bare Cu(111), reaction Ru(EtCp)2 → Ru(EtCp)* + EtCp* (Ru(EtCp)2 = bis(ethylcyclopentadienyl)ruthenium) at a full inhibitor layer of butyltrihydroxysilane (bound by Si(nBu)(OH)3 → SiC4H11O3* + ½ H2; 5.4 per nm²), less one molecule per cell,, 1.48 nm² cell, gas at 10 Pa by transition-state theory on r2SCAN+rVV10 (remark: not checked against measurements; a surface atom is drawn up, over an unknown barrier; from a constrained structure, not a true saddle; the inhibitors move aside, over an unknown barrier; the reference layer relaxed to a lower form; with estimated vibrations) -> log10(A / s⁻¹) for the reaction from the adsorbed state at 250 °C 13.9, log10 of the forward rate constant from the adsorbed state (s⁻¹) at 250 °C -25.1